Simulation summary

The Al–vacancy complex (Al_Si–V_O) in hafnium silicate (HfSiO₄) [I4₁/amd, No. 141] (charge +1, atom: Al with 4 O at 1.71 to 1.99 Å, part of the defect) was studied in PBEsol ΔSCF on r2SCAN geometries (remark: such values missed their lab check, which had only other elements), where its Al 2p core-level binding energy shift relative to substitutional Al on the Si site in charge state -1 equals 1.36 eV.
The Mg–N complex (Mg_Al–N_O) in rhombohedral lanthanum aluminate [R3̄c, No. 167] (charge +2, atom: Al with 4 O at 1.72 to 1.96 Å and 1 N at 1.84 Å, 1.8 Å from the defect) was studied in HSE06 ΔSCF on r2SCAN geometries (remark: such values missed their lab check, which had only other elements), where its ΔEB(Al 2p) relative to the perfect crystal equals 0.22 eV.
An Al atom (bonded to 5 O at 1.81 to 1.98 Å and 1 F at 2.10 Å; bonded to the added F; 1.8 Å into the amorphous Al2O3 from the interface at the Ga face (0001) of Al0.25Ga0.75N) at an O vacancy with added F (charge +1; 0.8 Å into the amorphous Al2O3 from the interface at the Ga face (0001) of Al0.25Ga0.75N) in a stack of Al2O3 on Al0.25Ga0.75N(0001) was studied in HSE06 ΔSCF (remark: atoms' shifts narrowly missed their lab check; one small model of the interface; the glass has partly ordered; the frozen core made Al's shifts 12% off in test molecules), where its Al 2p chemical shift relative to the same atom in the absence of the defect equals 0.92 eV.
Within PBEsol ΔSCF on HSE06 geometries, an Al atom (bonded to 5 O at 1.78 to 1.93 Å; 4.7 Å from the defect's centre; 1.1 Å into the amorphous Al2O3 from the interface) at an O vacancy with added N (charge +5; 1.9 Å into the amorphous InGaZnO4 from the interface) in a stack of bilayer of a-Al₂O₃ on top of a-InGaZnO₄ (remark: atoms' shifts narrowly missed their lab check; one small model of the interface; includes a wider rearrangement of the stack; an unsure alignment; atoms move off their sites; the passivant doesn't stay bonded at the defect; the frozen core made Al's shifts 12% off in test molecules) is found to have an Al 2p chemical shift relative to the same atom in the absence of the defect of 0.83 eV, a contribution of initial-state effects to the aluminum 2p XPS shift compared with the same atom without the defect of 0.87 eV and a ΔEB^final(Al 2p), screening term only, vs. the same atom without the defect of -0.04 eV.